| compound | case | functional | E_vac − E_CBM [eV] |
|---|---|---|---|
| Bi₂Te₂S | freestanding sheet, biaxial in-plane strain ε = +4% | PBEsol | 5.03 |